First-principles data

* α-aluminium oxide, Ru at an interstitial site, charge +2, atom: Al with 6 O at 1.81 to 2.07 Å and 1 Ru at 2.27 Å, 2.3 Å from the defect: PBEsol ΔSCF on r2SCAN geometries (remark: such values missed their lab check, which had only other elements) change in aluminum 2p binding energy from its perfect-crystal value 0.79 eV
* Al2O3 on Si(001), Al atom (bonded to 4 O at 1.73 to 1.78 Å; 6.9 Å into the amorphous Al2O3 from the interface) in a stack: PBEsol ΔSCF on HSE06 geometries (remark: atoms' shifts narrowly missed their lab check; one small model of the interface; the frozen core made Al's shifts 12% off in test molecules) Al 2p binding energy shift relative to the average inside the amorphous Al2O3 -0.35 eV, initial-state ΔBE(Al 2p) vs. mean line in the a-Al2O3 interior -0.39 eV, final-state screening component of the Al 2p XPS shift from the mean line in the bulk-like region of the amorphous Al2O3 0.04 eV
* Ga-terminated GaAs(001)/Al2O3 heterostructure, Al atom (bonded to 5 O at 1.81 to 1.93 Å; 3.4 Å into the amorphous Al2O3 from the interface) in a stack: r2SCAN ΔSCF on HSE06 geometries (remark: atoms' shifts narrowly missed their lab check; one small model of the interface; the frozen core made Al's shifts 12% off in test molecules) Al 2p binding energy shift relative to the average inside the amorphous Al2O3 0.03 eV
* indium gallium zinc oxide (InGaZnO4) (P2/m, monoclinic), Ga-site Al adjacent to an In vacancy, Ga and Zn ordered in rows, charge -3, on the In site with 6 O at 2.15 to 2.21 Å, atom: Al with 5 O at 1.78 to 2.13 Å, part of the defect: HSE06 ΔSCF on r2SCAN geometries (remark: such values missed their lab check, which had only other elements) Al 2p core-level binding energy shift relative to substitutional Al on the Ga site in charge state 0 -0.97 eV